Calculated properties

O vacancy close to the Ge(001)/GeO2 interface, within non-crystalline GeO2, 0.4 Å from interface no. 1 by TASK (remark: one site in one model; shallow levels aren't counted) => stable charge state throughout the Ge band gap 0.00 e